Simulation summary

1. α-CsPbBr₃, sheared by +1.5% between the [110] and [001] axes: CHGNet 0.3.0+D3(BJ) (machine-learned potential) lowest optical phonon at the zone centre (negative if imaginary) -25.64 cm⁻¹
2. CuIn (#221): LDA density of states within about 0.2 eV of the Fermi level 0.386 states/eV per atom, mean Fermi velocity 11.30 10⁵ m/s
3. NiAs-type CrSb (P63/mmc), at 2.5 GPa: LDA lattice constant a 3.866 Å, lattice constant c 5.580 Å, density 7.992 g/cm³, mean distance to the nearest neighbour 2.632 Å, shortest distance from Sb to its first shell of neighbours 2.632 Å, longest distance from Sb to its first shell of neighbours 2.632 Å; vs lab value: CrSb (NiAs type, P63/mmc) at ambient pressure: a = 4.11, c = 5.46 Å; CrSb (hexagonal, P63/mmc) at ambient pressure: density = 7.08 g/cm³
4. Fe₄CoPdNi₂ (#38), biaxial ε_∥ = +3%, (001) plane: GGA-PBEsol density of states within about 0.2 eV of the Fermi level 0.975 states/eV per atom, spin polarisation near the Fermi level -68.26 %, largest spin moment on one atom 2.718 μB, energy relative to the unstrained cell 20.39 meV/atom, mean in-plane stress, positive in tension 8.883 GPa
5. Sr2PbHfO6 (P4/mmm): MACE-MPA-0 (machine-learned potential) lowest optical phonon at the zone centre (negative if imaginary) -88.10 cm⁻¹
6. Zr₃GeO₈ (#166): SevenNet-0 (machine-learned potential) elastic constant C44 143.4 GPa, Poisson's ratio (Hill average) 0.332, longitudinal speed of sound in a polycrystal 7.262 km/s, transverse speed of sound in a polycrystal 3.645 km/s, elastic Debye temperature 548.5 K
7. AuZn (#227), with the lattice vectors of LiZn: r²SCAN (remark: without LO-TO splitting) top optical phonon 189 cm-1
8. ordered Sn₀.₂₅Si₀.₇₅C (#156), biaxial ε_∥ = -1.5%, (0001) plane: PBE+D3(BJ) computed band gap 0.8 eV
9. IrPd₃ (#187), pressurized to 6 GPa: SCAN density of states at the Fermi level 1.621 states/eV per atom
10. wurtzite AlAs (#186): HSE computed smallest direct gap 2.522 eV; vs lab value: AlAs (zincblende, F-43m): smallest direct gap = 3.14 eV (300 K, transmission)
11. Li2CuCoO3 (P42/mnm): r²SCAN largest spin moment on one atom 1.480 μB
12. KAlF₄ (#119): GGA-PBE hole mass (harmonic mean over directions) 4.200 m_e, shear modulus (Hill average) 4.55 GPa, Young's modulus (Hill average) 12.57 GPa, elastic constant C11 30.95 GPa, elastic constant C12 22.27 GPa
13. ordered Mg₀.₅Zn₀.₅O (#8), ε_[010] = -2.4%, uniaxial: HSE06@PBE computed band gap 3.6 eV; vs lab value: Mg0.5Zn0.5O (alloy): band gap = 4.5 eV (film, metastable solid solution)
14. GaBP2 (P3m1): PET-MAD-S 1.6 (machine-learned potential) volume 16 Å³/atom
15. zinc-blende CdTe (F-43m), +1.5% biaxial strain in the (001) plane, other dimensions held: HSE06@PBE computed band gap 1.2 eV; vs lab value: unstrained CdTe (sphalerite, F-43m): band gap = 1.5 eV (at Γ)
16. 4H-ZnS (P63mc): WC computed band gap 2.1 eV; vs lab value: band gap = 3.85 eV (4H)